rhombohedral MgS6Zn5 (space group R3) was studied in PBEsol, where its volume per atom equals 19.8 Å^3/atom.